According to r²SCAN, Zn2Pd9W in P4/mmm has an absorption of a small sphere in water (400 to 700 nm) of 11 μm²/μm³ and an absorption of a small sphere in water (700 to 1350 nm) of 3.0 μm²/μm³.

According to r2SCAN+rVV10, AlLa2SrN in P4/mmm has a bulk modulus of 62 GPa.

At the r2SCAN+rVV10 level, Tl2MgSn2S6 in C2/m shows a hole mass (at 11° from the normal to the ab plane) of 0.19 m_e, a hole mass (along b) of 1.6 m_e and a hole mass (at 11° from a) of 2.2 m_e.

At the r²SCAN level, AlHf6P2 in P-62m shows a colour CIELAB (L*) of 81, a colour CIELAB (a*) of -4, a colour CIELAB (b*) of 12 and a colour CIELAB (C*) of 12.